Q: What does r2SCAN+rVV10 give for 3.12 cat.% Sr-doped tetragonal Hf<sub>0.5</sub>Zr<sub>0.5</sub>O<sub>2</sub> (P42/nmc) with 1.56% compensating plus 3.12% uncompensated vacancies on the O sites (unstressed, disorder represented by a single Zr<sub>16</sub>Hf<sub>15</sub>SrO<sub>61</sub> quasirandom cell) (remark: not checked against measurements; the tetragonal cell is distorted, and is tetragonal only on average)?
A: The tr(ε<sub>∞</sub>)/3 is 5.30.

Task: estimate the RPBE result for Rh_1 on W(100) (remark: the same calculation in r2SCAN+rVV10 missed its lab check on barriers).
Answer: E<sub>d</sub> (hopping, easiest direction) 0.842 eV, hopping diffusion barrier along the second easiest direction 0.949 eV and activation barrier for atomic exchange between the adatom and the surface layer 1.425 eV

Task: estimate the r2SCAN on HSE06 geometries result for Os incorporated on the Ti sublattice in rutile TiO<sub>2</sub> (-1 charge state, S = 1/2, approximate C2h symmetry).
Answer: total spin population on the O atoms 0.24 electrons, total spin population on the Os atoms 0.74 electrons and total spin population on the Ti atoms 0.01 electrons

Task: estimate the r2SCAN result for interstitial Na in Ta4N3 (space group I4/mmm) (vacancy-ordered rock-salt structure) (remark: not checked against measurements; the ideal crystal is unstable in this method).
Answer: Na defect formation energy (reference: elemental bulk Na) 8.76 eV

Task: estimate the r2SCAN+rVV10 result for the reaction B-N + CH3OH → B-OCH3 + H-N of one molecule with one B-N bond in amorphous SiBCN with 8% H (modelled as Si28B24N54C8H10) (at one 1.46 Å bond picked for a low transition state, with the attacked B bonded to 2 N and 1 C, and the leaving N to 1 B and 2 Si at angles of 109° and 114° to the bond, at the transition state) (remark: the glass is a bond-switching model; the attacked bond doesn't fully break).
Answer: net charge on the attacked B by Bader partitioning 2.15 e, Bader charge of the leaving nitrogen -2.20 e, partial charge (Bader) on the molecule's O -1.28 e and net atomic charge of the transferred H from Bader analysis 0.57 e

Task: estimate the r2SCAN+rVV10 result for wurtzite Zn0.67Mg0.33O with Ce on 2.08% of the cation sites and compensating vacancies on 2.08% of the cation sites (stress-free, one quasi-random Zn30Mg16CeO48 cell, uniform polarization reversal through the layered hexagonal structure) (remark: this method missed its lab check; probably an upper bound; real films switch at far lower fields).
Answer: intrinsic switching field from the maximum slope of the energy path, forward 12.0 MV/cm and theoretical intrinsic coercivity from the steepest slope of the polarization-reversal path, backward 10.7 MV/cm

Task: estimate the LAK on r2SCAN geometries result for a Ga atom (bonded to 4 O; to 5 O without the defect; 1.95 Å from the defect) at an O vacancy (charge +2; the missing O was bonded to 3 Ga and 1 Zn; nearest metals Ga at 1.9 Å, Ga at 2.3 Å, Zn at 2.5 Å, Ga at 2.8 Å and Ga at 3.0 Å) in amorphous Ga-Zn mixed oxide with a molar Ga-to-Zn ratio of 5:1 (remark: such values missed their lab check; a learned potential made the glass; includes a lasting rearrangement of the glass).
Answer: ⁷¹Ga QCC (C_Q) 13.3 MHz

Task: estimate the r2SCAN with HSE06 band edges result for Cl at an interstitial site in cubic ZnS (growth conditions chosen to minimise the dopant's formation energy, Cl chemical potential -1.2 eV referenced to the element) (remark: a lower state may be missing; not checked against measurements).
Answer: formation energy (charge +1, Fermi level at VBM) 2.09 eV, formation energy (charge 0, Fermi level at VBM) 3.99 eV, formation energy (charge -1, Fermi level at VBM) 5.68 eV and energy of defect formation with the Fermi level at the gap centre 3.77 eV

Q: What does r2SCAN give for cubic SiC (3C, F-43m) doped with 7.6×10²⁰ cm⁻³ S (1.56% of the Si sites) (ordered doping, neutral -43m-symmetry centers, lattice parameters constrained to undoped r2SCAN values, excluding spin-orbit coupling) (remark: the same calculation in HSE06 missed its lab check; another form is close in energy, and other methods may prefer it)?
A: The Fermi energy referenced to the VBM is 2.227 eV, the optical m* for n-type carriers is 0.396 m_e and the bare plasma frequency ω<sub>p</sub> is 2.30 eV.

Task: estimate the r2SCAN ΔSCF result for a Si–vacancy defect pair (Si<sub>In</sub>–V<sub>Ga</sub>) in CuAu-I ordered InGaAs<sub>2</sub> (space group P-4m2, tetragonal) (In and Ga in alternate (001) planes (the real alloy is mostly random), charge -2, atom: As with 1 Ga at 2.43 Å and 2 In at 2.59 to 2.60 Å, 2.2 Å from the defect) (remark: such values missed their lab check; one k-point can split like atoms by about 0.3 eV).
Answer: ΔE<sub>B</sub>(As 3d) relative to the perfect crystal -1.03 eV, initial-state term of ΔE<sub>B</sub>(As 3d) (defective minus perfect crystal) -1.00 eV and final-state contribution to the As 3d core-level shift relative to the perfect crystal -0.03 eV

Q: What does HSE06 + transition-state theory with r2SCAN prefactors give for a-In-Ga-Zn-O (In:Ga:Zn = 1:3:2) containing an H_i defect (168-atom supercell, sample 1) (remark: a learned potential made the glass; the activation energy is too high, to judge by measurements)?
A: The log₁₀(D₀ / cm² s⁻¹) for charge state +1, 100–400 °C is -1.4.

Task: estimate the rev-vdW-DF2 result for the band of the rock of NH2 bonded to Si (4 modes per cell) at the reacting site after the step N-H* + SiMe3(NMe2) → N-SiMe3* + HNMe2 on amorphous Si<sub>3</sub>N<sub>4</sub> at surface coverages of 4.3 nm⁻² for NH<sub>2</sub> and 4.3 nm⁻² for NH (A<sub>cell</sub> = 1.2 nm²) (remark: not checked against measurements; one small patch, and a learned potential made the glass; the product may have lower forms).
Answer: IR intensity per cell with the field normal to the surface 1.8 km/mol

Task: estimate the r2SCAN result for extra Ga atom at an interstitial site near the amorphous HfO<sub>2</sub>/amorphous In<sub>3</sub>GaZn<sub>2</sub>O<sub>8</sub> interface (0.0 Å into the amorphous In3GaZn2O8 from interface 2, bonded to 4 O at charge +3, bonded to 1 Ga + 3 O at charge +1, Fermi level at the VBM of amorphous In3GaZn2O8, against α-Ga) (remark: one site in one model; includes a wider rearrangement of the stack; not converged with the cell's size; not checked against measurements).
Answer: formation energy (q = +3) -4.99 eV, formation energy (q = +2) -1.78 eV and formation energy (q = +1) -0.38 eV

Q: What does PBEsol ΔSCF on r2SCAN+rVV10 geometries give for a surface Al atom (bonded to 6 Al, and to W of the adsorbate; level with the adsorbate-free surface's top heavy atom) beside the adsorbed product of the step WCl4* → WCl3* + Cl* (earlier: WCl5 dissociates at its bond to Cl) on bare Al(111) slab (0.91 nm⁻² coverage) (remark: its lab check passed, but had no case like this; the product may have lower forms)?
A: The Al 2p3/2 core-level binding energy (CLBE, Fermi-level reference, aligned to one measured peak) is 72.50 eV and the binding energy offset of the aluminum 2p3/2 photoemission peak from the substrate's own peak is -0.14 eV.

Task: estimate the r2SCAN result for interstitial W diffusion in Nb<sub>2</sub>N (space group P-31m, trigonal).
Answer: QTAIM charge of W in the ground-state configuration -1.07 e

Task: estimate the r2SCAN+rVV10 result for a freestanding Hf<sub>0.5</sub>Zr<sub>0.5</sub>O<sub>2</sub> membrane with (100) faces and 6 cation layers, derived from the polar oIII polymorph (Pca2_1) (polar axis c, Hf and Zr in alternate planes, 1×2 cell, bare, doped with 1 La for Hf and 1 F for O per 51 Å² cell, dopants in the outermost cation layer at the face with the lower vacuum level before doping) (remark: not checked against measurements; the doped film is only metastable).
Answer: La substitution energy, hexagonal La<sub>2</sub>O<sub>3</sub> and HF consumed and monoclinic HfO<sub>2</sub> and H<sub>2</sub>O produced -2.561 eV per La and doping-induced change in the vacuum-level step (face with the higher undoped vacuum level minus face with the lower) 0.88 eV

Q: What does r2SCAN with HSE06 band edges give for Cr incorporated on the Pb sublattice in Pb<sub>2</sub>ZrTiO<sub>6</sub> (space group R3m, rhombohedral) (Wyckoff 3a site, 9-fold coordinated by O, mean neighbour distance 2.77 Å) (remark: a lower state may be missing; less sure for a partly filled d or f shell; the host's gap is unsure; this method missed its lab check)?
A: The (0/−) acceptor level above the valence band is 3.28 eV and the (0/−) acceptor level below the conduction band is 0.60 eV.

Q: What does RPBE on r2SCAN geometries give for In at an interstitial site in Pd<sub>2</sub>Si (space group P-62m, hexagonal) (remark: not checked against measurements)?
A: The In defect formation energy (reference: elemental bulk In) is 0.49 eV.

Task: estimate the r2SCAN+rVV10 result for the etch step CH3F(g) → CH3 (on 1 Zr) + F (on 1 Zr) (CH3F breaking its C-F bond) on bare ZrN(100) surface (A = 1.36 nm² per surface cell) (remark: not checked against measurements).
Answer: activation barrier relative to the adsorbed state 0.43 eV, apparent activation barrier relative to the separated reactants -0.13 eV and E<sub>a</sub>,rev 3.42 eV

Q: What does rev-vdW-DF2 give for an isolated Mg adatom on a 1T-PtSe<sub>2</sub> monolayer (not reacted with the substrate) (remark: the same calculation in r2SCAN+rVV10 missed its lab check)?
A: The single-atom adsorption strength relative to the gas-phase atom (higher = more strongly bound) is 0.81 eV.

Q: What does r2SCAN give for an O atom (bonded to 2 In and 1 Ga; 3.38 Å from the defect) at an O vacancy with one H 2.5 Å away (charge -1; as H on metal; the missing O was bonded to 3 In; the metals nearest to the vacant site are In at 1.6 Å, In at 1.9 Å, In at 2.2 Å, Ga at 3.2 Å and In at 3.5 Å) in amorphous In-Ga mixed oxide with a molar In-to-Ga ratio of 1:1 (remark: not checked against measurements; a learned potential made the glass; metals trap two of the electrons, and in HSE06 such forms are almost never as stable as charge +1; without the cell's charged background, about 0.2 eV higher per unit of positive charge; with the core hole its sign may differ)?
A: The initial-state oxygen 1s core-electron binding energy minus its mean value in the film without defects is -0.47 eV and the initial-state chemical shift of the O 1s XPS binding energy from the same atom's defect-free value is -0.04 eV.

Q: What does r2SCAN give for In2O3 (Ia-3) with Br on 1.04% of the O sites (4.8×10²⁰ cm⁻³) (periodic array of neutral dopants, at the undoped r2SCAN lattice, no spin-orbit coupling) (remark: not checked against measurements)?
A: The Ω<sub>cell</sub> × rms electron–dopant matrix element M<sub>kk</sub>′ for k and k′ 0.54 Å⁻¹ apart at 0.99 eV from the band edge is 25 eV Å³.

Task: estimate the r2SCAN+rVV10 result for one N2 molecule in amorphous phase of Sc<sub>2</sub>O<sub>3</sub> (at one cell's bottleneck, in a ring of 4 Sc and 4 O atoms, centred 0.56 Å from the nearest atom of the undisturbed glass, closest contact N to Sc 2.19 Å, at the transition state) (remark: a learned potential made the glass; bonds of the glass change; for the intact gas, which may also react with the glass; a lower path may be missing).
Answer: harmonic vibrational frequency of the guest's highest mode with the glass atoms frozen 2320 cm^-1, 2nd highest harmonic eigenfrequency of the guest with the glass immobilised 430 cm^-1, 3rd highest harmonic vibrational wavenumber of the guest in the rigid glass 330 cm^-1, 4th highest harmonic vibrational wavenumber of the guest in the rigid glass 290 cm^-1 and 5th highest harmonic vibrational wavenumber of the guest in the rigid glass 230 cm^-1

Q: What does r2SCAN on HSE06 geometries give for Zn on Ga's site next to Zn on Ga's site in wurtzite GaN (space group P63mc) (charge -1, spin 1/2, about Cs symmetry, nucleus: N with 2 Ga at 1.92 to 1.93 Å and 2 Zn at 2.06 to 2.07 Å, with the most spin)?
A: The ¹⁴N quadrupole coupling constant e²qQ/h is 2.91 MHz and the integrated spin magnetization in the atom's Voronoi volume is 0.441 electrons.

Task: estimate the DD-PBE0 on HSE06 geometries result for a Si–Ti defect pair (Si<sub>Hf</sub>–Ti<sub>Hf</sub>) in baddeleyite-type HfO<sub>2</sub> (charge +1, spin 1/2, about C1 symmetry, nucleus: Ti with 6 O at 1.81 to 2.28 Å, part of the defect, 3.16 Å from the atom with the most spin) (remark: a lower, rearranged state exists).
Answer: integrated spin magnetization in the atom's Voronoi volume 0.000 electrons

Task: estimate the HSE06 result for a S–vacancy defect pair (S<sub>C</sub>–V<sub>C</sub>) in 4H-SiC (space group P6<sub>3</sub>mc, hexagonal) (on a hexagonal C lattice site and a quasi-cubic C lattice site, respectively, total spin moment 1 μB in the +3 charge state and 0 μB in the +2 charge state) (remark: the pair isn't bound at some charges; such values missed their lab check).
Answer: E(q = +3, R<sub>eq</sub> of q = +2) − E(q = +3, R<sub>eq</sub> of q = +3) 0.57 eV, Huang–Rhys factor in charge state +3, starting from the geometry of charge state +2 12, effective mode energy in charge state +3, one-dimensional +3/+2 configuration coordinate 42 meV, E(q = +2, R<sub>eq</sub> of q = +3) − E(q = +2, R<sub>eq</sub> of q = +2) 0.58 eV, Huang–Rhys factor in charge state +2, starting from the geometry of charge state +3 12 and effective mode energy in charge state +2, one-dimensional +3/+2 configuration coordinate 44 meV

Task: estimate the optB88-vdW//rev-vdW-DF2 result for SiH<sub>3</sub>Cl* → SiH<sub>2</sub>Cl* + H* on Si/Ti-terminated Ti<sub>5</sub>Si<sub>3</sub>(0001) (remark: the same calculation in rev-vdW-DF2 missed its lab check; the saddle has no imaginary mode on a rigid slab; the program warned about an electronic state; the barrier may be too low, as DFT didn't follow the whole path; it probably has a faster way to split).
Answer: TS energy vs. gas-phase reactant -2.19 eV

Q: What does HSE06 on r2SCAN geometries give for a Ga atom (bonded to 5 O; 3.57 Å from the defect) at interstitial H (charge -1; as H on metal; nearest metals Ga at 1.6 Å, Ga at 2.0 Å, Ga at 3.1 Å, Ga at 3.6 Å and Ga at 3.6 Å) in Ga<sub>2</sub>O<sub>3</sub> (amorphous) (remark: such values missed their lab check; a learned potential made the glass; usually not the lowest form at this charge)?
A: The ⁷¹Ga QCC (C_Q) is 9.6 MHz.

Q: What does ωB97M-V/SMD//B3LYP-D4 with no outer waters give for the aqueous conversion of [NbO(C10H13N2O8)(H2O)] (distorted pentagonal bipyramidal, singlet, ligand bound by 2 amine N and 3 carboxyl O, protonated at carboxyl O) to [Nb(C10H12N2O8)(OH)] (pentagonal bipyramidal, singlet, ligand bound by 2 amine N and 4 carboxyl O) (balanced by liquid water; ligand, in any protonation state: ethylenediaminetetraacetate) (remark: not checked against measurements)?
A: The standard Gibbs energy change (ΔG°, 25 °C) is -11.1 kJ/mol.

Task: estimate the harmonic transition-state theory on optB88-vdW//rev-vdW-DF2 result for the reaction MoBr4* → MoBr3* + Br* on Si-terminated Mo3Si(110) precovered with 3.7 N(CH3)2 per nm² (1.35 nm² cell) (remark: the same calculation in rev-vdW-DF2 missed its lab check on clean surfaces' barriers; the layer rearranges into a higher form than its reference, and a lower one may exist; the search may have missed a lower arrangement of the layer; may be too fast, as any rise to the separated fragments isn't counted).
Answer: log10 of the forward rate constant in s⁻¹ at 200 °C 9.7, log10 of the forward rate constant in s⁻¹ at 300 °C 10.2 and log10 of the forward rate constant in s⁻¹ at 400 °C 10.5

Q: What does r2SCAN+rVV10 give for a top In atom (originally bonded to 6 F) carrying 1 OH (the surface has 1 F fewer) on (01-12) surface of InF<sub>3</sub> (A = 1.17 nm² per surface cell)?
A: The Bader charge on In is 2.20 e, the combined Bader charge of the ligands is -0.62 e, the Δz of the In atom (positive outward) is -0.05 Å, the shortest In-surface bond distance, d<sub>min</sub> is 2.10 Å and the CN of In to the surface (remaining bonds, excluding ligands) is 5.

Task: estimate the RPBE//r2SCAN+rVV10 result for the etch step *AuF + *F → AuF2(g) (the Au is an adatom, and takes F from the terrace) on Au(111) whose terrace holds 0.9 F atoms per nm² (A = 1.16 nm² per surface cell) (remark: not checked against measurements; the open-shell product is less sure).
Answer: overall energy barrier, desorption included (largest energy rise from any state to any later state) 1.48 eV